Within r2SCAN, Cu<sub>2</sub>HfSSe<sub>2</sub> (C2/m, #12) is found to have a mean atomic volume of 20.2 Å3/atom. Sr<sub>3</sub>PtGa<sub>3</sub>Ge<sub>2</sub> (P-62m, #189) was studied in MACE-MPA-0 (machine-learned potential), where its mean atomic volume equals 23.7 Å3/atom. Within r²SCAN-L, Ta<sub>4</sub>Mo<sub>3</sub> (R-3m, #166) is found to have a mean atomic volume of 17.0 Å3/atom. V<sub>8</sub>AlGe<sub>2</sub> (C2/m, #12) was studied in PBEsol, where its mean atomic volume equals 13.3 Å3/atom. Within PBEsol, Ag<sub>2</sub>PbBr<sub>4</sub> (C2/m, #12) is found to have a mean atomic volume of 31.0 Å3/atom. Within r2SCAN, Mo<sub>5</sub>Ag (P2/m, #10) is found to have a mean atomic volume of 15.9 Å3/atom. Zr<sub>2</sub>S (P-3m1, #164) was studied in HSE06, where its mean atomic volume equals 20.0 Å3/atom. Within HSE06, Hf<sub>4</sub>TaNb<sub>3</sub>N<sub>4</sub> (I4mm, #107) is found to have a mean atomic volume of 14.1 Å3/atom.